With GGA-PBE, we obtain for Ga2AlN3 (P3m1) an a of 3.182 Å, a length of lattice vector c of 7.795 Å, a crystallographic density D_x of 5.065 g/cm^3, a mean nearest-neighbour distance of 1.933 Å, a d_min(Ga–first shell) of 1.957 Å and a maximum distance from Ga to its first-shell neighbors of 1.982 Å.
Calculations on FePt3Ni2 (Pmmm) (+1% biaxial strain in the (001) plane) with GGA-PBE yield an a of 2.745 Å, a unit-cell edge length b of 3.714 Å, a length of lattice vector c of 16.22 Å, a crystallographic density D_x of 15.23 g/cm^3, a mean nearest-neighbour distance of 2.661 Å and a d_min(Ni–first shell) of 2.658 Å.